{"compound": "CHOH on Mo(110) at an initial Cp coverage of 2.3 nm⁻²", "system": "1.75 nm² surface supercell", "method": "optB88-vdW//rev-vdW-DF2", "remark": "the same calculation in rev-vdW-DF2 missed its lab check on clean surfaces; an adsorbed state may be short-lived; the clean surface's cell may differ in width", "change in E_ads with respect to the pristine surface (positive = less strongly bound) [eV]": -0.04}
{"compound": "W (110), bare", "system": "inhibitor layer of butylamine (bound by BuNH2 → C4H10N* + ½ H2), 1.48 nm² surface unit cell", "method": "rev-vdW-DF2//r²SCAN+rVV10", "remark": "r2SCAN+rVV10 missed its lab check on layers' densities and losses; this form may be reached only by further steps", "reaction energy per additional molecule on increasing the coverage from 0 to 0.7 nm⁻² [eV]": -1.68, "reaction energy per additional molecule on increasing the coverage from 0.7 to 1.3 nm⁻² [eV]": -1.66, "reaction energy per additional molecule on increasing the coverage from 1.3 to 2 nm⁻² [eV]": -1.64, "reaction energy per additional molecule on increasing the coverage from 2 to 2.7 nm⁻² [eV]": -1.70, "reaction energy per additional molecule on increasing the coverage from 2.7 to 3.4 nm⁻² [eV]": -1.52, "reaction energy per additional molecule on increasing the coverage from 3.4 to 4 nm⁻² [eV]": -1.69}
{"compound": "*CH3OH → *CH3O + *H over Rh(211)", "method": "optB88-vdW//rev-vdW-DF2", "remark": "not checked against measurements", "reaction energy at infinite separation of the adsorbed species [eV]": -0.51}
{"compound": "magnesium oxide (MgO)", "system": "interstitial carbon atom, charge state 0, 2 unpaired spins", "method": "r2SCAN", "on-site force constant of C along the softest direction [eV/Å²]": 11.5, "middle eigenvalue of the on-site force-constant matrix of C [eV/Å²]": 11.5, "maximum principal value of the onsite force-constant tensor Φ_ii of the carbon atom [eV/Å²]": 61.3}
{"compound": "single B-for-Mo substitution 2.3 Å deep in the Mo/Si-terminated (110) slab of tetragonal MoSi2", "system": "B moves off-site on relaxation", "method": "BEEF-vdW on rescaled rev-vdW-DF2 geometries", "remark": "the same calculation in rev-vdW-DF2 missed its lab check on pure metals; metastable, as the impurity lies lower away from the site; reference state: metastable, as the impurity lies lower away from the site", "segregation energy relative to the equivalent site 4.6 Å below the surface (negative if this site is favored) [eV]": -0.90}
{"compound": "titanium disilicide (TiSi2)", "space_group": "Cmcm", "system": "antisite silicon on the titanium sublattice", "method": "r²SCAN + defect scattering theory", "remark": "not checked against measurements", "orientationally averaged specific residual resistivity (dilute limit) [μΩ cm per at.%]": 42.3, "specific residual resistivity along the a axis (dilute limit) [μΩ cm per at.%]": 28.6, "Δρ_0,b/c in the dilute limit [μΩ cm per at.%]": 75.0, "c-axis residual resistivity per atomic percent in the dilute limit [μΩ cm per at.%]": 23.2}
{"compound": "non-crystalline InGaZnO4 formed by cooling at 3 kelvin per picosecond", "system": "O atom (bonded to 3 In and 1 Ga; 3.87 Å from the defect) at an O vacancy (charge +2; the missing O was bonded to 2 In, 1 Ga and 1 Zn; nearest metals Zn at 2.0 Å, In at 2.4 Å, Ga at 2.6 Å, In at 2.8 Å and Zn at 3.2 Å)", "method": "LAK on r²SCAN geometries", "remark": "such values missed their lab check; a learned potential made the glass", "¹⁷O quadrupole coupling C_Q (eQV_zz/h) [MHz]": -2.61}
{"compound": "gas-phase reaction ZrCl3I → ZrCl3 + I", "method": "a collision-limit estimate on CCSD(T)//PBE0-D3(BJ)", "remark": "not checked against measurements", "upper-bound log10 k(p→∞) at 200 °C, with k in s⁻¹": -19.6, "upper-bound log10 k(p→∞) at 300 °C, with k in s⁻¹": -13.3, "upper-bound log10 k(p→∞) at 400 °C, with k in s⁻¹": -8.9}
{"compound": "α-cristobalite SiO2(101) with 4.9 single silanols per nm²", "system": "surface O atom (bonded to Si, and to Hf of the adsorbate; 0.4 Å below the adsorbate-free surface's top heavy atom) beside the adsorbed product of the step O-Hf(C5H5)(NMe2)(OH)* + H2O → O-Hf(C5H5)(OH)2* + HNMe2 (earlier: HfCp(NMe2)3 binds at O-H and loses NMe2 as HNMe2, then H2O replaces the grafted group's NMe2 with OH, releasing HNMe2), coverage 0.61 per nm²", "method": "PBEsol ΔSCF on r²SCAN+rVV10 geometries", "remark": "its lab check passed, but had no case like this; the product may have lower forms", "O 1s BE (vs. E_vac of the adsorbate-free surface, one-point calibration to experiment) [eV]": 536.91, "XPS chemical shift of O 1s from the substrate component [eV]": -1.03}
{"compound": "WSi2", "space_group": "I4/mmm", "system": "free-standing 0.68 nm thick (110) film, 3 atomic layers, with 5.6 H atoms/nm² adsorbed in an ordered layer on the top face", "method": "PBEsol + non-self-consistent spin-orbit coupling on rescaled r²SCAN geometries", "density of states at the Fermi energy per conductor atom [states/(eV atom)]": 0.728}
{"compound": "amorphous HfO2 with 6.7 OH/nm²", "system": "reaction O-H* + Hf(MeCp)2Me2 → O-Hf(MeCp)Me2* + MeCpH (Hf(MeCp)2Me2 = dimethylbis(methylcyclopentadienyl)hafnium) at a full inhibitor layer of bis(dimethylamino)dimethylsilane (bound by SiMe2(NMe2)2 + H* → SiC4H12N* + C2H7N; 1.7 per nm²), less one molecule per cell,, 1.19 nm² surface unit cell", "method": "ωB97M-V//r²SCAN+rVV10", "remark": "not checked against measurements; an unconfirmed saddle; one patch of a glass that a learned potential made", "E_TS relative to the separated reactants [eV]": 1.30, "E_TS − E_IS, with the adsorbed state as initial state (IS) [eV]": 2.74, "change in transition-state energy on inhibition, inhibited minus uninhibited, most favourable site on each surface [eV]": 1.20}
{"compound": "monocation [Ru(CH2N5)(H2O)5]⁺ in water solution", "system": "octahedral, singlet, ligand bound by 1 ring N; ligand, in any protonation state: 5-aminotetrazolate", "method": "B3LYP-D4/C-PCM with no outer waters", "harmonic frequency of the highest-energy normal mode [cm^-1]": 3813}
{"compound": "interstitial H in amorphous Ga2O3", "system": "180-atom sample no. 7", "method": "r²SCAN + transition-state theory", "remark": "a learned potential made the glass; not checked against measurements", "H/D diffusivity ratio, D_H/D_D, at 100 °C": 1.9, "H/D diffusivity ratio, D_H/D_D, at 200 °C": 1.7, "H/D diffusivity ratio, D_H/D_D, at 300 °C": 1.5, "H/D diffusivity ratio, D_H/D_D, at 400 °C": 1.5}
{"compound": "N_O defect in a-In-Zn-O (In/Zn = 1/3)", "system": "charge 0, with N bonded to Zn at 1.94 Å, Zn at 1.99 Å, Zn at 2.06 Å, In at 2.10 Å", "method": "r2SCAN", "remark": "a learned potential made the glass", "net atomic charge of that N from Bader analysis [e]": -1.23}
{"compound": "gaseous methoxo(methyl)bis(methylcyclopentadienyl)hafnium (Hf(MeCp)2Me(OMe))", "system": "C atom (bonded to 3 H and Hf), isolated molecular species", "method": "r²SCAN ΔSCF on r²SCAN+rVV10 geometries", "remark": "its lab check passed, but lacked some of these elements", "C 1s XPS binding energy on the vacuum scale with single-line experimental calibration [eV]": 288.18, "shift in C 1s core ionisation energy relative to carbon attached to 4 H in CH4 gas [eV]": -2.66, "initial-state contribution to the carbon 1s chemical shift from carbon with 4 bonded hydrogen neighbours in CH4 vapour [eV]": -1.13, "C 1s final-state shift (screening part only) vs. C bonded to 4 H in CH4(g) [eV]": -1.53}
{"compound": "beta-silicon carbide", "system": "boron replacing carbon, 3C polytype, charge +1, spin 1, about C3v symmetry, nucleus: C with 4 Si at 1.87 to 1.89 Å, 3.08 Å from the atom with the most spin, mean of 3 alike", "method": "HSE06", "remark": "the ground state is unsure", "¹³C hyperfine tensor eigenvalue with the smallest absolute value [MHz]": -0.27, "A(¹³C) principal value (second largest in magnitude) [MHz]": -0.42, "largest-magnitude principal value of the ¹³C hyperfine tensor [MHz]": 4.56, "part of the ¹³C hyperfine constant a_iso due to core-electron spin polarization [MHz]": -1.81}